{"compound": "hcp La", "space_group": "P63/mmc", "system": "+1.2% uniaxial strain along [11-20]", "method": "BLYP", "density of states N(E) averaged over approximately EF ± 0.2 eV [states/eV per atom]": 2.280, "Fermi-surface average of vF [10⁵ m/s]": 2.934, "ΔE vs. the undeformed cell [meV/atom]": 0.645, "axial stress under uniaxial loading (tensile positive) [GPa]": 0.388}